HfSiO4 (I4_1/amd, No. 141), complex of Si on the Hf site and O-site F, charge 0, spin 1/2, about C1 symmetry, nucleus: O with 1 Si at 1.61 Å and 1 Hf at 2.04 Å, 2.49 Å from the atom with the most spin | HSE06 | isotropic ¹⁷O hyperfine coupling a: -27.4 MHz | axial ¹⁷O hyperfine coupling b (A∥ = a + 2b): -5.88 MHz | quadrupole coupling eQVzz/h of ¹⁷O: -3.28 MHz | field-gradient asymmetry η: 0.40 | net spin on the atom (in its Voronoi cell): 0.042 electrons | net s spin on the atom (in its PAW sphere): 0.003 electrons
HfZrO4 (Pc, No. 7), O-site S, polar orthorhombic phase, Hf and Zr in alternate (001) planes, charge +3, spin 1/2, on the O site with 2 Hf and 1 Zr at a mean 2.11 Å, about C1 symmetry, nucleus: O with 2 Hf at 2.11 to 2.43 Å and 2 Zr at 2.24 to 2.27 Å, 2.54 Å from the atom with the most spin | PBEsol on HSE06 geometries (remark: this charge is never the stable one) | isotropic ¹⁷O hyperfine coupling a: -6.25 MHz | axial ¹⁷O hyperfine coupling b (A∥ = a + 2b): -4.49 MHz | quadrupole coupling eQVzz/h of ¹⁷O: -1.25 MHz | net spin on the atom (in its Voronoi cell): 0.028 electrons
HfO2 (Pca2_1, No. 29), complex of an O vacancy and Hf-site Sr, charge +1, spin 1/2, on the O site with 3 Hf at a mean 2.10 Å, about C1 symmetry, nucleus: O with 3 Hf at 2.12 to 2.16 Å and 1 Sr at 2.72 Å, 2.66 Å from the atom with the most spin | r2SCAN on HSE06 geometries (remark: this charge is never the stable one; the electron may be partly the host's own; in a test radical the isotropic part was over 25% off the all-electron value) | isotropic ¹⁷O hyperfine coupling a: -7.39 MHz | axial ¹⁷O hyperfine coupling b (A∥ = a + 2b): -4.58 MHz
cubic Y2O3 (Ia-3, No. 206), complex of an O vacancy and Y-site Al, charge +1, spin 1/2, on the Y site with 6 O at a mean 2.28 Å, about C1 symmetry, nucleus: O with 4 Y at 2.20 to 2.36 Å, 6.09 Å from the atom with the most spin | HSE06 | isotropic ¹⁷O hyperfine coupling a: -10.2 MHz | axial ¹⁷O hyperfine coupling b (A∥ = a + 2b): -1.41 MHz | quadrupole coupling eQVzz/h of ¹⁷O: -0.76 MHz | field-gradient asymmetry η: 0.36 | net spin on the atom (in its Voronoi cell): 0.010 electrons | net s spin on the atom (in its PAW sphere): 0.001 electrons
anatase (TiO2), complex of Ti-site Y and O-site N, charge -1, spin 1/2, about C2v symmetry, nucleus: O with 2 Ti at 1.85 to 1.93 Å and 1 Y at 2.14 Å, 2.73 Å from the atom with the most spin, mean of 2 alike | HSE06 (remark: this charge is never the stable one) | isotropic ¹⁷O hyperfine coupling a: -0.36 MHz | axial ¹⁷O hyperfine coupling b (A∥ = a + 2b): 0.61 MHz | quadrupole coupling eQVzz/h of ¹⁷O: -0.72 MHz | field-gradient asymmetry η: 0.89 | net spin on the atom (in its Voronoi cell): 0.004 electrons | net p spin on the atom (in its PAW sphere): 0.004 electrons
beta-Ga2O3 (C2/m), In on Ga's site next to Zn on Ga's site, charge 0, spin 1/2, on the Ga site with 4 O at a mean 1.84 Å and the Ga site with 6 O at a mean 2.00 Å, about Cs symmetry, nucleus: O with 1 Zn at 2.02 Å and 2 Ga at 2.05 Å, with the most spin | PBEsol on HSE06 geometries | isotropic ¹⁷O hyperfine coupling a: -22.8 MHz | axial ¹⁷O hyperfine coupling b (A∥ = a + 2b): -79.5 MHz | quadrupole coupling eQVzz/h of ¹⁷O: -6.44 MHz | net spin on the atom (in its Voronoi cell): 0.550 electrons
theta-Al2O3, complex of an Al vacancy and Al-site Hf, charge +1, spin 3/2, on the Al site with 4 O at a mean 1.77 Å and the Al site with 4 O at a mean 1.77 Å, about Cs symmetry, nucleus: O with 3 Al at 1.77 to 1.97 Å, 3.81 Å from the atom with the most spin | PBEsol on HSE06 geometries (remark: the ground state is unsure) | isotropic ¹⁷O hyperfine coupling a: -11.6 MHz | axial ¹⁷O hyperfine coupling b (A∥ = a + 2b): -13.0 MHz | quadrupole coupling eQVzz/h of ¹⁷O: 0.92 MHz | net spin on the atom (in its Voronoi cell): 0.240 electrons
wurtzite ZnO (P63mc), N on O's site next to interstitial Li, charge +1, spin 1/2, about Cs symmetry, nucleus: O with 4 Zn at 1.93 to 2.00 Å, 3.14 Å from the atom with the most spin | r2SCAN on HSE06 geometries (remark: in a test radical the isotropic part was over 25% off the all-electron value) | isotropic ¹⁷O hyperfine coupling a: -13.8 MHz | axial ¹⁷O hyperfine coupling b (A∥ = a + 2b): -8.50 MHz